Crystal  System  Theory  Remark  Onset of the O K-edge absorption (where the cross-section reaches 0.25 Mb) [eV]  Centroid of the O K-edge absorption (over 528 to 548 eV) [eV]  Peak energy of the O K-edge absorption (1st of 3 peaks) [eV]  Peak energy of the O K-edge absorption (2nd of 3 peaks) [eV]  Peak energy of the O K-edge absorption (3rd of 3 peaks) [eV]
reduced-density amorphous InGaZnO<sub>4</sub> (ρ = 5.24 g cm⁻³)  O atom (neighbours Ga at 1.87 Å (which has 4 O), Ga at 1.88 Å (4 O), In at 2.20 Å (5 O)), pristine, quenched model 8, 1 eV broadening, energies calibrated against the measured ZnO peak  r²SCAN with half a core hole  such values missed their lab check; a learned potential made the glass  532.08  538.80  535.2  538.2  546.0